{"compound": "RuO2 on the (10-11) surface of ruthenium", "method": "rev-vdW-DF2", "remark": "this method missed its lab check on binding energies", "adsorption free energy in the harmonic approximation at 200 °C and 10 Pa [eV]": -4.84, "adsorption free energy in the harmonic approximation at 300 °C and 10 Pa [eV]": -4.55, "adsorption free energy in the harmonic approximation at 400 °C and 10 Pa [eV]": -4.27}